First-principles data

Within rev-vdW-DF2, CCH2CH2C* on N-precovered Ir(111), 3.9 N nm⁻² (A = 1.03 nm²) is found to have a shortest bond from adsorbate C to surface Ir of 2.02 Å, a longest C-C bond length within the adsorbate of 1.58 Å and a C-H bond length within the adsorbate of 1.10 Å.